Calculated properties

With r2SCAN, we obtain for a neutral Zn vacancy (site 5 of 5) in CdZn5S4Te2 (P3m1) (36-atom cell) a mean outward shift of the defect site's first shell of neighbours of 0.084 Å and a largest shift of a host atom of 0.213 Å. With PBEsol, we obtain for the neutral Vac_Ag defect (site 4 of 7) in MgAg₁₄Al (Amm2) (32-atom host supercell) a mean outward shift of the defect site's first shell of neighbours of -0.033 Å and a largest shift of a host atom of 0.070 Å. With r2SCAN, we obtain for the neutral Vac_Cu defect (8-fold site) in MnCu₃Al₄ (P4/mmm) (32-atom host supercell) a mean outward shift of the defect site's first shell of neighbours of -0.092 Å and a largest shift of a host atom of 0.124 Å. Calculations on the neutral Vac_Cr defect in CrRh₂Sn (I4/mmm) (32-atom host supercell) with r2SCAN yield a mean outward shift of the defect site's first shell of neighbours of 0.006 Å and a largest shift of a host atom of 0.101 Å. Calculations on a neutral Sc-on-Te antisite (site 2 of 2) in Sc6Te3SeS2 (C2/m) (36-atom cell) with r2SCAN yield a mean outward shift of the defect site's first shell of neighbours of -0.041 Å and a largest shift of a host atom of 0.375 Å. Calculations on the neutral Ag_Sc defect in Sc₂NiAg (P4/mmm) (32-atom host supercell) with r2SCAN yield a mean outward shift of the defect site's first shell of neighbours of 0.003 Å and a largest shift of a host atom of 0.328 Å. Calculations on the neutral Vac_Si defect (next to 2 Si and 2 Sn) in Sn₅Ge₃Si₄ (P1) (24-atom host supercell) with r2SCAN yield a mean outward shift of the defect site's first shell of neighbours of -0.591 Å and a largest shift of a host atom of 2.162 Å. With r2SCAN, we obtain for the neutral Ga_Zn defect (next to 4 Mg and 8 Pd) in MgPd₄Zn₂Ga (P4/mmm) (32-atom host supercell) a mean outward shift of the defect site's first shell of neighbours of -0.002 Å and a largest shift of a host atom of 0.024 Å. With r2SCAN, we obtain for the neutral Vac_Ca defect in CaPdNiAl₅ (Imm2) (32-atom host supercell) a mean outward shift of the defect site's first shell of neighbours of -0.009 Å and a largest shift of a host atom of 0.063 Å. Calculations on a neutral Se vacancy (site 2 of 4) in InGa7Se4S4 (Pm) (32-atom cell) with r2SCAN+D3(BJ) yield a mean outward shift of the defect site's first shell of neighbours of -0.194 Å and a largest shift of a host atom of 0.312 Å. Calculations on the neutral Vac_As defect in As (P-3m1) (36-atom host supercell) with r2SCAN+D3(BJ) yield a mean outward shift of the defect site's first shell of neighbours of -0.011 Å and a largest shift of a host atom of 0.099 Å. With r2SCAN, we obtain for a neutral Ba vacancy (6-fold site) in Ba4NiO6 (R-3c) (44-atom cell) a mean outward shift of the defect site's first shell of neighbours of 0.029 Å and a largest shift of a host atom of 0.147 Å. Calculations on the neutral Vac_Ti defect (site 3 of 3) in TiWCN (P3) (36-atom host supercell) with r2SCAN yield a mean outward shift of the defect site's first shell of neighbours of 0.085 Å and a largest shift of a host atom of 0.125 Å. Calculations on the neutral Vac_Ga defect in BaCa₂Zn₂Ga₂ (R-3m) (28-atom host supercell) with PBEsol yield a mean outward shift of the defect site's first shell of neighbours of 0.268 Å and a largest shift of a host atom of 0.323 Å. Calculations on the neutral Sn_Zn defect in ZnGa₂SnN₄ (I-4) (40-atom host supercell) with r2SCAN yield a mean outward shift of the defect site's first shell of neighbours of 0.095 Å and a largest shift of a host atom of 0.096 Å. With r2SCAN, we obtain for the neutral Vac_Cu defect (16-fold site) in ScCu₅ (F-43m) (48-atom host supercell) a mean outward shift of the defect site's first shell of neighbours of 0.024 Å and a largest shift of a host atom of 0.033 Å. With r2SCAN, we obtain for the neutral Vac_Ta defect (site 1 of 4) in Ta₅MoN₆ (P-6) (36-atom host supercell) a mean outward shift of the defect site's first shell of neighbours of 0.022 Å and a largest shift of a host atom of 0.050 Å. Calculations on the neutral Al_V defect (3-fold site) in V₃AlC₂ (P6₃/mmc) (48-atom host supercell) with r2SCAN yield a mean outward shift of the defect site's first shell of neighbours of 0.035 Å and a largest shift of a host atom of 0.047 Å. Calculations on the neutral Vac_C defect in ZnC (P-3m1) (36-atom host supercell) with r2SCAN+D3(BJ) yield a mean outward shift of the defect site's first shell of neighbours of 0.110 Å and a largest shift of a host atom of 1.861 Å. With r2SCAN, we obtain for a neutral Ag vacancy in PtAgBi6 (R-3) (32-atom cell) a mean outward shift of the defect site's first shell of neighbours of -0.103 Å and a largest shift of a host atom of 0.158 Å. With r2SCAN, we obtain for the neutral Vac_Cu defect (4-fold site) in NaCu₄S₄ (P-3m1) (36-atom host supercell) a mean outward shift of the defect site's first shell of neighbours of 0.039 Å and a largest shift of a host atom of 0.065 Å. With HSE06, we obtain for the neutral Vac_S defect (site 3 of 5) in Mg₂Pb₅S₅Se₂ (Cm) (42-atom host supercell) a mean outward shift of the defect site's first shell of neighbours of -0.090 Å and a largest shift of a host atom of 0.098 Å. With r2SCAN, we obtain for the neutral Vac_Si defect (site 2 of 2) in SnGe₅Si₂ (Pm) (32-atom host supercell) a mean outward shift of the defect site's first shell of neighbours of -0.376 Å and a largest shift of a host atom of 1.135 Å. Calculations on the neutral Sn_Cu defect (next to 2 Cu, 6 Pd and 4 Sn) in Pd₂CuSn (Pmmm) (32-atom host supercell) with r2SCAN yield a mean outward shift of the defect site's first shell of neighbours of 0.077 Å and a largest shift of a host atom of 0.184 Å.